First-principles data

Formula & Symmetry & Functional & Result \\
\hline
TaPd$_{7}$ & No. 12 & SevenNet-l3i5 (machine-learned potential) & incompressibility 183 GPa \\
L12 Ni$_{3}$Pt & - & EAM (force field) & incompressibility 211 GPa \\
MnCr$_{3}$Ga$_{4}$ & No. 123 & PBEsol+DMFT & calculated energy gap 0.00 eV \\
GeSiO4 & P-421m & r2SCAN meta-GGA & volume 8.5 Å3/atom \\